compound, symmetry, system, functional, "near-Fermi-level density of states (DOS, window half-width ≈ 0.4 eV) [states/eV per atom]"
discandium carbide, "R-3m, rhombohedral", "neutral Sc monovacancy (VSc), 36-atom cell", PBEsol, 0.764